Computed values

At the PET-MAD, harmonic (on a structure that the potential relaxed and DFT didn't) level, GeHCl3 (space group P21/c) shows a wavenumber of the lowest-lying q = 0 optical phonon computed with an ML potential (negative for an unstable mode) of 20 cm⁻¹, an ω_max(Γ) (MLIP, no LO-TO splitting) of 2197 cm⁻¹, a MLIP-predicted frequency of the softest cell-doubling mode (negative for an unstable mode) of 3 cm⁻¹ and a MLIP maximum phonon frequency of 2197 cm⁻¹.
At the PET-MAD, harmonic, on a structure that the potential relaxed and DFT didn't level, the thorium titanium nitride ThTi2N4 (space group Pbcn) shows a wavenumber of the lowest-lying q = 0 optical phonon computed with an ML potential (negative for an unstable mode) of 59 cm⁻¹, an ω_max(Γ) (MLIP, no LO-TO splitting) of 738 cm⁻¹, a MLIP-predicted frequency of the softest cell-doubling mode (negative for an unstable mode) of 30 cm⁻¹, a most negative phonon frequency (MLIP, 0 if no imaginary modes) of 0 cm⁻¹, a MLIP maximum phonon frequency of 760 cm⁻¹ and an average phonon frequency from a machine-learning interatomic potential of 371 cm⁻¹.